Q: What does PBEsol give for calcium-doped Hf₀.₅Zr₀.₅O₂ in the polar Pca2_1 phase, Ca on 3.12% of cation sites with compensating V_O on 1.56% of O sites ((111) film at +3% biaxial strain, one quasi-random Zr16Hf15CaO63 cell, single domain, axis 1 the long one and 3 along the polarization as counted from fluorite) (remark: not checked against measurements)?
A: The elastic constant C44 is 65 GPa, the elastic constant C55 is 39 GPa and the elastic constant C66 is 77 GPa.

Q: What does r²SCAN+rVV10 give for gadolinium-doped HfO₂ in the polar Pca2_1 phase, Gd on 6.25% of cation sites with compensating V_O on 1.56% of O sites ((001) film at -2% biaxial strain, one quasi-random Hf30Gd2O63 cell, single domain, axis 1 the long one and 3 along the polarization as counted from fluorite) (remark: not checked against measurements)?
A: The elastic constant C44 is 95 GPa, the elastic constant C55 is 96 GPa and the elastic constant C66 is 140 GPa.

Task: estimate the HSE06 result for La- and Ta-codoped o-ZrO₂ (Pca2₁), La at 6.25% and Ta at 6.25% of the cation sublattice (stress-free, one quasi-random Zr28La2Ta2O64 cell, single domain, axis 1 the long one and 3 along the polarization as counted from fluorite) (remark: not checked against measurements).
Answer: elastic constant C44 84 GPa, elastic constant C55 73 GPa and elastic constant C66 110 GPa

Task: estimate the PBEsol result for gadolinium- and silicon-doped Pca2_1 HfO₂ with the two dopants on 6.25% and 3.12% of the cation sites respectively and 1.56% of the O sites vacant for charge compensation (stress-free, one quasi-random Hf29Gd2SiO63 cell, single domain, axis 1 the long one and 3 along the polarization as counted from fluorite) (remark: not checked against measurements).
Answer: elastic constant C44 73 GPa, elastic constant C55 70 GPa and elastic constant C66 109 GPa

Q: What does LDA give for barium-doped Hf₀.₅Zr₀.₅O₂ in the polar Pca2_1 phase, Ba on 3.12% of cation sites with compensating V_O on 1.56% of O sites ((001) film at -1% biaxial strain, one quasi-random Zr16Hf15BaO63 cell, single domain, axis 1 the long one and 3 along the polarization as counted from fluorite) (remark: not checked against measurements)?
A: The elastic constant C44 is 90 GPa, the elastic constant C55 is 94 GPa and the elastic constant C66 is 130 GPa.

Q: What does LDA give for calcium-doped HfO₂ in the polar Pca2_1 phase, Ca on 3.12% of cation sites with compensating V_O on 1.56% of O sites ((001) film at +1% biaxial strain, one quasi-random Hf31CaO63 cell, single domain, axis 1 the long one and 3 along the polarization as counted from fluorite) (remark: not checked against measurements)?
A: The elastic constant C44 is 89 GPa, the elastic constant C55 is 87 GPa and the elastic constant C66 is 122 GPa.

Q: What does LDA give for polar orthorhombic (Pca21) Hf0.5Zr0.5O2 with Al on 6.25% of the cation sites and compensating vacancies on 1.56% of the O sites ((111) film at +1% biaxial strain, one quasi-random Hf15Zr15Al2O63 cell, single domain, axis 1 the long one and 3 along the polarization as counted from fluorite) (remark: not checked against measurements)?
A: The elastic constant C44 is 68 GPa, the elastic constant C55 is 58 GPa and the elastic constant C66 is 102 GPa.

Task: estimate the LDA result for indium-doped HfO₂ in the polar Pca2_1 phase, In on 6.25% of cation sites with compensating V_O on 1.56% of O sites ((111) film at +2% biaxial strain, one quasi-random Hf30In2O63 cell, single domain, axis 1 the long one and 3 along the polarization as counted from fluorite) (remark: not checked against measurements).
Answer: elastic constant C44 84 GPa, elastic constant C55 74 GPa and elastic constant C66 111 GPa

Task: estimate the PBEsol result for polar orthorhombic (Pca21) ZrO2 with uncompensated vacancies on 1.56% of the O sites ((111) film at 0% biaxial strain, Zr32O63 cell, single domain, axis 1 the long one and 3 along the polarization as counted from fluorite) (remark: not checked against measurements).
Answer: elastic constant C44 81 GPa, elastic constant C55 85 GPa and elastic constant C66 121 GPa

Q: What does r²SCAN+rVV10 give for praseodymium-doped ZrO₂ in the polar Pca2_1 phase, Pr on 6.25% of cation sites with compensating V_O on 1.56% of O sites (stress-free, one quasi-random Zr30Pr2O63 cell, single domain, axis 1 the long one and 3 along the polarization as counted from fluorite) (remark: not checked against measurements)?
A: The elastic constant C44 is 82 GPa, the elastic constant C55 is 76 GPa and the elastic constant C66 is 108 GPa.

Task: estimate the HSE06 result for polar orthorhombic (Pca21) Hf0.5Zr0.5O2 with Y on 3.12% of the cation sites and Ta on 3.12% of the cation sites (stress-free, one quasi-random Hf15Zr15YTaO64 cell, single domain, axis 1 the long one and 3 along the polarization as counted from fluorite) (remark: not checked against measurements).
Answer: elastic constant C44 93 GPa, elastic constant C55 85 GPa and elastic constant C66 127 GPa

Task: estimate the HSE06 result for ZrO₂:(Nb,N) in the polar Pca2₁ phase, 3.12% cation-site Nb and 1.56% anion-site N (stress-free, one quasi-random Zr31NbO63N cell, single domain, axis 1 the long one and 3 along the polarization as counted from fluorite) (remark: not checked against measurements).
Answer: elastic constant C44 89 GPa, elastic constant C55 82 GPa and elastic constant C66 120 GPa

Q: What does LDA give for strontium-doped Hf₀.₅Zr₀.₅O₂ in the polar Pca2_1 phase, Sr on 3.12% of cation sites with compensating V_O on 1.56% of O sites ((001) film at 0% biaxial strain, one quasi-random Zr16Hf15SrO63 cell, single domain, axis 1 the long one and 3 along the polarization as counted from fluorite) (remark: not checked against measurements)?
A: The elastic constant C44 is 88 GPa, the elastic constant C55 is 89 GPa and the elastic constant C66 is 122 GPa.

Q: What does r2SCAN give for polar orthorhombic (Pca21) HfO2 with Ce on 6.25% of the cation sites ((001) film at -2% biaxial strain, one quasi-random Hf30Ce2O64 cell, single domain, axis 1 the long one and 3 along the polarization as counted from fluorite) (remark: not checked against measurements)?
A: The elastic constant C44 is 98 GPa, the elastic constant C55 is 100 GPa and the elastic constant C66 is 148 GPa.

Task: estimate the r2SCAN result for barium-doped Hf₀.₅Zr₀.₅O₂ in the polar Pca2_1 phase, Ba on 6.25% of cation sites with compensating V_O on 3.12% of O sites ((111) film at +2% biaxial strain, one quasi-random Hf15Zr15Ba2O62 cell, single domain, axis 1 the long one and 3 along the polarization as counted from fluorite) (remark: not checked against measurements; the polar phase is strongly distorted).
Answer: elastic constant C44 71 GPa, elastic constant C55 21 GPa and elastic constant C66 47 GPa

Q: What does PBEsol give for polar o-ZrO₂ with 25% of the cations replaced by Ti (stress-free, one quasi-random Zr24Ti8O64 cell, single domain, axis 1 the long one and 3 along the polarization as counted from fluorite) (remark: not checked against measurements)?
A: The elastic constant C44 is 70 GPa, the elastic constant C55 is 50 GPa and the elastic constant C66 is 99 GPa.

Task: estimate the r²SCAN+rVV10 result for polar orthorhombic (Pca21) Hf0.5Zr0.5O2 with Gd on 6.25% of the cation sites and compensating vacancies on 1.56% of the O sites ((111) film at +1% biaxial strain, one quasi-random Hf15Zr15Gd2O63 cell, single domain, axis 1 the long one and 3 along the polarization as counted from fluorite) (remark: not checked against measurements).
Answer: elastic constant C44 83 GPa, elastic constant C55 74 GPa and elastic constant C66 110 GPa

Q: What does r²SCAN+rVV10 give for polar orthorhombic (Pca21) ZrO2 with La on 12.5% of the cation sites, Ge on 6.25% of the cation sites and compensating vacancies on 3.12% of the O sites (stress-free, one quasi-random Zr26La4Ge2O62 cell, single domain, axis 1 the long one and 3 along the polarization as counted from fluorite) (remark: not checked against measurements; the polar phase is strongly distorted; a more distorted form of the stress-free polar phase is lower)?
A: The elastic constant C44 is 56 GPa, the elastic constant C55 is 49 GPa and the elastic constant C66 is 77 GPa.

Task: estimate the LDA result for polar orthorhombic (Pca21) HfO2 with Sc on 3.12% of the cation sites and Ta on 3.12% of the cation sites (stress-free, one quasi-random Hf30ScTaO64 cell, single domain, axis 1 the long one and 3 along the polarization as counted from fluorite) (remark: not checked against measurements).
Answer: elastic constant C44 96 GPa, elastic constant C55 101 GPa and elastic constant C66 144 GPa

Task: estimate the r2SCAN result for barium-doped ZrO₂ in the polar Pca2_1 phase, Ba on 6.25% of cation sites with compensating V_O on 3.12% of O sites ((001) film at -2% biaxial strain, one quasi-random Zr30Ba2O62 cell, single domain, axis 1 the long one and 3 along the polarization as counted from fluorite) (remark: not checked against measurements).
Answer: elastic constant C44 84 GPa, elastic constant C55 81 GPa and elastic constant C66 112 GPa

Task: estimate the PBEsol result for polar orthorhombic (Pca21) HfO2 with Be on 6.25% of the cation sites and compensating vacancies on 3.12% of the O sites (stress-free, one quasi-random Hf30Be2O62 cell, single domain, axis 1 the long one and 3 along the polarization as counted from fluorite) (remark: not checked against measurements).
Answer: elastic constant C44 76 GPa, elastic constant C55 69 GPa and elastic constant C66 101 GPa

Task: estimate the LDA result for polar orthorhombic (Pca21) HfO₂ ((001) film at +2% biaxial strain, single domain, axis 1 the long one and 3 along the polarization as counted from fluorite) (remark: not checked against measurements).
Answer: elastic constant C44 93 GPa, elastic constant C55 88 GPa and elastic constant C66 125 GPa

Q: What does PBEsol give for polar orthorhombic (Pca21) ZrO2 with Er on 6.25% of the cation sites and compensating vacancies on 1.56% of the O sites ((111) film at +2% biaxial strain, one quasi-random Zr30Er2O63 cell, single domain, axis 1 the long one and 3 along the polarization as counted from fluorite) (remark: not checked against measurements)?
A: The elastic constant C44 is 69 GPa, the elastic constant C55 is 48 GPa and the elastic constant C66 is 84 GPa.

Q: What does LDA give for scandium-doped ZrO₂ in the polar Pca2_1 phase, Sc on 12.5% of cation sites with compensating V_O on 3.12% of O sites (stress-free, one quasi-random Zr28Sc4O62 cell, single domain, axis 1 the long one and 3 along the polarization as counted from fluorite) (remark: not checked against measurements; the polar phase is strongly distorted)?
A: The elastic constant C44 is 59 GPa, the elastic constant C55 is 51 GPa and the elastic constant C66 is 82 GPa.

Task: estimate the PBEsol result for polar orthorhombic (Pca21) HfO2 with Y on 6.25% of the cation sites and compensating vacancies on 1.56% of the O sites ((111) film at +3% biaxial strain, one quasi-random Hf30Y2O63 cell, single domain, axis 1 the long one and 3 along the polarization as counted from fluorite) (remark: not checked against measurements).
Answer: elastic constant C44 72 GPa, elastic constant C55 19 GPa and elastic constant C66 78 GPa

Q: What does LDA give for cadmium-doped HfO₂ in the polar Pca2_1 phase, Cd on 6.25% of cation sites with compensating V_O on 3.12% of O sites (stress-free, one quasi-random Hf30Cd2O62 cell, single domain, axis 1 the long one and 3 along the polarization as counted from fluorite) (remark: not checked against measurements)?
A: The elastic constant C44 is 83 GPa, the elastic constant C55 is 86 GPa and the elastic constant C66 is 119 GPa.

Q: What does r2SCAN give for polar orthorhombic (Pca21) Hf0.5Zr0.5O2 with N on 1.56% of the anion sites and F on 1.56% of the anion sites (stress-free, one quasi-random Hf16Zr16O62NF cell, single domain, axis 1 the long one and 3 along the polarization as counted from fluorite) (remark: not checked against measurements)?
A: The elastic constant C44 is 90 GPa, the elastic constant C55 is 88 GPa and the elastic constant C66 is 126 GPa.

Task: estimate the PBEsol result for Ca- and Ta-codoped o-ZrO₂ (Pca2₁), Ca at 3.12% and Ta at 6.25% of the cation sublattice (stress-free, one quasi-random Zr29Ta2CaO64 cell, single domain, axis 1 the long one and 3 along the polarization as counted from fluorite) (remark: not checked against measurements).
Answer: elastic constant C44 80 GPa, elastic constant C55 83 GPa and elastic constant C66 119 GPa

Q: What does PBEsol give for Al- and Nb-codoped o-HfO₂ (Pca2₁), Al at 3.12% and Nb at 3.12% of the cation sublattice (stress-free, one quasi-random Hf30AlNbO64 cell, single domain, axis 1 the long one and 3 along the polarization as counted from fluorite) (remark: not checked against measurements)?
A: The elastic constant C44 is 87 GPa, the elastic constant C55 is 87 GPa and the elastic constant C66 is 125 GPa.

Q: What does HSE06 give for Mg- and Ta-codoped o-HfO₂ (Pca2₁), Mg at 6.25% and Ta at 12.5% of the cation sublattice (stress-free, one quasi-random Hf26Ta4Mg2O64 cell, single domain, axis 1 the long one and 3 along the polarization as counted from fluorite) (remark: not checked against measurements)?
A: The elastic constant C44 is 92 GPa, the elastic constant C55 is 79 GPa and the elastic constant C66 is 124 GPa.

Q: What does r²SCAN+rVV10 give for Gd- and Ta-codoped o-HfO₂ (Pca2₁), Gd at 6.25% and Ta at 6.25% of the cation sublattice (stress-free, one quasi-random Hf28Gd2Ta2O64 cell, single domain, axis 1 the long one and 3 along the polarization as counted from fluorite) (remark: not checked against measurements)?
A: The elastic constant C44 is 95 GPa, the elastic constant C55 is 95 GPa and the elastic constant C66 is 136 GPa.

Q: What does LDA give for lanthanum-doped Hf₀.₅Zr₀.₅O₂ in the polar Pca2_1 phase, La on 6.25% of cation sites with compensating V_O on 1.56% of O sites (stress-free, one quasi-random Hf15Zr15La2O63 cell, single domain, axis 1 the long one and 3 along the polarization as counted from fluorite) (remark: not checked against measurements)?
A: The elastic constant C44 is 86 GPa, the elastic constant C55 is 85 GPa and the elastic constant C66 is 117 GPa.